| crystal | space group | experiment | theory | remark | result |
|---|---|---|---|---|---|
| Ti2FeCo3GaGe | P4/nmm, #129 | - | r²SCAN | the magnetic order is undecided | max. atomic moment 1.36 μB; saturation magnetization 0.00 T; absolute DOS spin polarization at EF 0.00 %; magnetic energy difference ΔE = E_other − EFM (lowest-energy other order) -5 meV per magnetic atom |
| Cs8Co3FeW3ReN14 | P1, #1 | - | r²SCAN | - | max. atomic moment 2.74 μB; saturation magnetization 0.00 T |
| SrScSb | P4/nmm, #129 | - | r2SCAN+rVV10 | - | max. atomic moment 0.80 μB; saturation magnetization 0.22 T; absolute DOS spin polarization at EF 23 %; magnetic energy difference ΔE = E_other − EFM (lowest-energy other order) 8 meV per magnetic atom |
| Ba3IrO6 | C2/m | - | r²SCAN | - | max. atomic moment 1.19 μB; saturation magnetization 0.00 T; magnetic energy difference ΔE = E_other − EFM (lowest-energy other order) -28 meV per magnetic atom |
| Sr2NiTaO6 | I4/m, #87 | - | r²SCAN | the magnetic order is undecided | max. atomic moment 0.92 μB; saturation magnetization 0.10 T; magnetic energy difference ΔE = E_other − EFM (lowest-energy other order) 0.0 meV per magnetic atom |
| MnPd4In | P2/m, #10 | - | r²SCAN | - | max. atomic moment 4.17 μB; saturation magnetization 0.00 T; absolute DOS spin polarization at EF 0.00 %; magnetic energy difference ΔE = E_other − EFM (lowest-energy other order) -36 meV per magnetic atom |
| Fe2TaSi | Fm-3m | - | r²SCAN | - | max. atomic moment 1.34 μB; saturation magnetization 0.00 T; absolute DOS spin polarization at EF 0.00 %; magnetic energy difference ΔE = E_other − EFM (lowest-energy other order) -93 meV per magnetic atom |
| CoRuAs2 | Pmn21 | - | r²SCAN | the magnetic order is undecided | max. atomic moment 0.52 μB; saturation magnetization 0.00 T; absolute DOS spin polarization at EF 0.00 %; magnetic energy difference ΔE = E_other − EFM (lowest-energy other order) -1 meV per magnetic atom |
| LiV2CS2 | P-3m1, #164 | - | r²SCAN | - | max. atomic moment 0.72 μB; saturation magnetization 0.00 T; absolute DOS spin polarization at EF 0.00 %; magnetic energy difference ΔE = E_other − EFM (lowest-energy other order) -21 meV per magnetic atom |
| LaMn3Ti4O12 | Im-3, #204 | - | r²SCAN | the magnetic order is undecided | max. atomic moment 4.09 μB; saturation magnetization 0.04 T; absolute DOS spin polarization at EF 26 %; magnetic energy difference ΔE = E_other − EFM (lowest-energy other order) -5 meV per magnetic atom |
| Co2NbGa | Fm-3m | saturation moment per atom 0.347 μB (at 4.2 or 5 K) | r²SCAN | - | max. atomic moment 1.18 μB; saturation magnetization 0.45 T; absolute DOS spin polarization at EF 100 %; magnetic energy difference ΔE = E_other − EFM (lowest-energy other order) 121 meV per magnetic atom |
| BaLaCuO2(BO3) | P4bm, #100 | - | r²SCAN | - | max. atomic moment 0.51 μB; saturation magnetization 0.00 T |